First-principles data

When tetragonal silver pertechnetate (AgTcO4) (I-42m, No. 121) is calculated with r2SCAN+rVV10, the theoretical V(dE_g/dV) is 2.96 eV, the pressure derivative of the band gap is -72.6 meV per GPa and the theoretical hydrostatic deformation potential of the lowest direct gap (dE_g^dir/dlnV) is 2.96 eV. We ran r2SCAN+rVV10 on KSr2I4Br (I4/mcm) and found that its theoretical V(dE_g/dV) is 1.94 eV, its pressure derivative of the band gap is -102.2 meV per GPa and its theoretical hydrostatic deformation potential of the lowest direct gap (dE_g^dir/dlnV) is 1.94 eV. When cubic Li4MgS3 (P-43m, No. 215) is calculated with r2SCAN+rVV10, the theoretical V(dE_g/dV) is 2.49 eV, the pressure derivative of the band gap is -68.8 meV per GPa and the theoretical hydrostatic deformation potential of the lowest direct gap (dE_g^dir/dlnV) is 2.29 eV. When Mg(SO3F)2·2H2O (P-1) is calculated with r2SCAN+rVV10, the theoretical V(dE_g/dV) is -1.20 eV, the pressure derivative of the band gap is 80.8 meV per GPa and the theoretical hydrostatic deformation potential of the lowest direct gap (dE_g^dir/dlnV) is -1.22 eV. We ran r2SCAN on hexagonal TlLuF6 (P-6, No. 174) and found that its theoretical V(dE_g/dV) is -1.91 eV, its pressure derivative of the band gap is 24.1 meV per GPa and its theoretical hydrostatic deformation potential of the lowest direct gap (dE_g^dir/dlnV) is -1.69 eV. We ran r2SCAN+rVV10 on monoclinic Lu4Y2O9 (C2/m, No. 12) and found that its theoretical V(dE_g/dV) is -0.31 eV, its pressure derivative of the band gap is 1.8 meV per GPa and its theoretical hydrostatic deformation potential of the lowest direct gap (dE_g^dir/dlnV) is -0.33 eV.